At the r²SCAN level, NbCeBa2N4 (P4mm) shows a density ρ of 6.15 g/cm^3, a cohesive energy (E_coh) of 5.47 eV/atom and an electronic density of states at the Fermi level N(EF) of 0.177 per eV per atom.
At the r²SCAN level, ordered Hf2.5Zr0.5N2 (Pmmm) shows a density ρ of 12.28 g/cm^3, an E_hull (compound itself excluded from the hull) of 54 meV/atom, a cohesive energy (E_coh) of 7.22 eV/atom and an electronic density of states at the Fermi level N(EF) of 0.39 per eV per atom.
At the r²SCAN level, BaNbF7 (Pa-3) shows a density ρ of 4.97 g/cm^3, an E_hull (compound itself excluded from the hull) of -133 meV/atom and a cohesive energy (E_coh) of 5.38 eV/atom.
According to r²SCAN, UGdO4 (I4_1/amd) has a density ρ of 9.83 g/cm^3, an E_hull (compound itself excluded from the hull) of 37 meV/atom and a cohesive energy (E_coh) of 7.18 eV/atom.
According to r²SCAN+rVV10, Sn7CsSe12S2 (P-3) has a density ρ of 4.18 g/cm^3, an E_hull (compound itself excluded from the hull) of 37 meV/atom, a cohesive energy (E_coh) of 3.40 eV/atom and an electronic density of states at the Fermi level N(EF) of 0.23 per eV per atom.
According to r²SCAN+rVV10, TcSi7Se8S7F (P1) has a density ρ of 3.26 g/cm^3 and a cohesive energy (E_coh) of 4.12 eV/atom.
At the r²SCAN+U level, Ba3Ni2PtO9 (P63/mmc) shows a density ρ of 6.91 g/cm^3 and an E_hull (compound itself excluded from the hull) of 10 meV/atom.
At the r²SCAN level, Al4CdB7 (P-3m1) shows a density ρ of 4.12 g/cm^3, an E_hull (compound itself excluded from the hull) of 45 meV/atom, a cohesive energy (E_coh) of 4.91 eV/atom and an electronic density of states at the Fermi level N(EF) of 0.15 per eV per atom.
At the r²SCAN+U+rVV10 level, W3V2O14 (R-3m) shows a density ρ of 5.62 g/cm^3 and an E_hull (compound itself excluded from the hull) of 109 meV/atom.
At the r²SCAN+rVV10 level, InZn12Cs7Se16 (Cm) shows a density ρ of 5.15 g/cm^3, an E_hull (compound itself excluded from the hull) of 22 meV/atom and a cohesive energy (E_coh) of 3.02 eV/atom.
According to r²SCAN, MgSi2B12 (Cm) has a density ρ of 2.45 g/cm^3, an E_hull (compound itself excluded from the hull) of 80 meV/atom and a cohesive energy (E_coh) of 5.74 eV/atom.
According to r²SCAN, HfZr2Pd2 (P4/nmm) has a density ρ of 9.92 g/cm^3, an E_hull (compound itself excluded from the hull) of 33 meV/atom, a cohesive energy (E_coh) of 5.73 eV/atom and an electronic density of states at the Fermi level N(EF) of 0.57 per eV per atom.
According to r²SCAN, W3Mg2O8 (P6_3mc) has a density ρ of 8.44 g/cm^3, an E_hull (compound itself excluded from the hull) of 24 meV/atom and a cohesive energy (E_coh) of 6.27 eV/atom.
At the r²SCAN+rVV10 level, irarsite (IrAsS) (P213) shows a density ρ of 10.22 g/cm^3, an E_hull (compound itself excluded from the hull) of 5 meV/atom and a cohesive energy (E_coh) of 5.29 eV/atom. Measurements on IrAsS (pyrite type, Pa-3) find a density of 10.23 g/cm³ (298 K, X-ray density).
According to r²SCAN+rVV10, ThAg2F6 (P-62m) has a density ρ of 7.41 g/cm^3, an E_hull (compound itself excluded from the hull) of 4 meV/atom and a cohesive energy (E_coh) of 4.99 eV/atom.
At the HSEsol level, Ag7NiAl7SiTe16 (P2) shows a density ρ of 5.41 g/cm^3 and an E_hull (compound itself excluded from the hull) of 53 meV/atom.
At the r²SCAN level, MgY2GeO6 (P2_1/c) shows a density ρ of 5.62 g/cm^3, an E_hull (compound itself excluded from the hull) of -8 meV/atom and a cohesive energy (E_coh) of 6.22 eV/atom.
At the r²SCAN+D4 level, ZnHPTeO6 (P21) shows a density ρ of 4.63 g/cm^3 and an E_hull (compound itself excluded from the hull) of 43 meV/atom.
At the r²SCAN level, In10MgSe10S6 (Cm) shows a density ρ of 5.14 g/cm^3, an E_hull (compound itself excluded from the hull) of 34 meV/atom and a cohesive energy (E_coh) of 3.30 eV/atom.
According to r²SCAN, IrRuPb2O7 (Imma) has a density ρ of 9.97 g/cm^3, an E_hull (compound itself excluded from the hull) of 15 meV/atom, a cohesive energy (E_coh) of 4.68 eV/atom and an electronic density of states at the Fermi level N(EF) of 0.21 per eV per atom.
At the r²SCAN level, MgLi6Te4 (P-4m2) shows a density ρ of 3.49 g/cm^3, an E_hull (compound itself excluded from the hull) of 13 meV/atom and a cohesive energy (E_coh) of 3.00 eV/atom.
At the DFT-LDA level, Zr7N8 (Fmm2) shows a density ρ of 6.80 g/cm^3, an E_hull (compound itself excluded from the hull) of 50 meV/atom and an electronic density of states at the Fermi level N(EF) of 0.25 per eV per atom.
According to r²SCAN+rVV10, Ti24ZnCu3Se48Br (Pm) has a density ρ of 4.79 g/cm^3, an E_hull (compound itself excluded from the hull) of 30 meV/atom, a cohesive energy (E_coh) of 4.63 eV/atom and an electronic density of states at the Fermi level N(EF) of 0.36 per eV per atom.
At the r²SCAN+rVV10 level, PuS2 (P-3m1) shows a density ρ of 6.40 g/cm^3, an E_hull (compound itself excluded from the hull) of 170 meV/atom and a cohesive energy (E_coh) of 4.95 eV/atom. In experiments on PuS2 (phase not stated), the density is 7.97 g/cm³ (pycnometry).
At the r²SCAN level, PtNi (Pm) shows a density ρ of 15.88 g/cm^3, an E_hull (compound itself excluded from the hull) of 42 meV/atom, a cohesive energy (E_coh) of 5.26 eV/atom and an electronic density of states at the Fermi level N(EF) of 0.76 per eV per atom.
According to r²SCAN, Tm2TiO5 (Pnma) has a density ρ of 7.56 g/cm^3 and an E_hull (compound itself excluded from the hull) of -11 meV/atom.
According to r²SCAN, Rb2Pt2CuAg (Pmmn) has a density ρ of 7.31 g/cm^3, an E_hull (compound itself excluded from the hull) of 307 meV/atom and a cohesive energy (E_coh) of 3.11 eV/atom.
At the r²SCAN level, Bi2ZnO6 (P42/mnm) shows a density ρ of 8.35 g/cm^3, an E_hull (compound itself excluded from the hull) of 48 meV/atom, a cohesive energy (E_coh) of 3.62 eV/atom and an electronic density of states at the Fermi level N(EF) of 0.04 per eV per atom.
At the r²SCAN level, Sc2O (P4_2/mnm) shows a density ρ of 3.82 g/cm^3, an E_hull (compound itself excluded from the hull) of 58 meV/atom, a cohesive energy (E_coh) of 5.72 eV/atom and an electronic density of states at the Fermi level N(EF) of 0.71 per eV per atom.
According to r²SCAN, ZrAl2BaO6 (P-1) has a density ρ of 4.45 g/cm^3, an E_hull (compound itself excluded from the hull) of 31 meV/atom and a cohesive energy (E_coh) of 6.61 eV/atom.
At the r²SCAN level, Ca3(PO4)2 (R-3m) shows a density ρ of 3.48 g/cm^3, an E_hull (compound itself excluded from the hull) of 15 meV/atom and a cohesive energy (E_coh) of 5.87 eV/atom. As measured, it has a density of 3.447 g/cm³ (γ (tuite), polycrystal, natural mineral, X-ray density for ideal composition, synchrotron X-ray diffraction). As measured, Ca3(PO4)2 (phase not stated) has a cohesive energy of 5.8024 eV per atom (298 K, enthalpy of atomisation at 298.15 K).
At the r²SCAN+U+rVV10 level, CuTa2O6 (P42/mnm) shows a density ρ of 8.52 g/cm^3 and an E_hull (compound itself excluded from the hull) of 29 meV/atom.